Computed values

Within PBEsol, a boron atom occupying a carbon lattice site in MgCN2 (P6_3/mmc, No. 194) (12.5% B doping) (remark: doubtful) is found to have a total spin moment per cell of 0.318 μ_B and a maximum site-projected spin moment of 0.058 μ_B.
A boron atom occupying a sulfur lattice site (site 1 of 2) in Sc8P3S4O (R-3m, No. 166) (1 in every 8 substituted) was studied in r2SCAN+SOC (remark: doubtful: it includes the strain energy of another functional's geometry), where its energy of substitution equals 2.66 eV.
Within r2SCAN, a neutral germanium vacancy defect (site 1 of 4) in Ge2Si5 (Cm, No. 8) (supercell of 42 atoms) is found to have an average outward relaxation of the first-neighbor shell around the defect of -0.623 Å and a maximum host-atom displacement of 2.175 Å.
A tin atom occupying an arsenic lattice site in In3AlN3As (P3m1, No. 156) (1 in every 4 substituted) was studied in AM05, where its density of states within about 0.4 eV of the Fermi energy equals 0.114 states/eV per atom.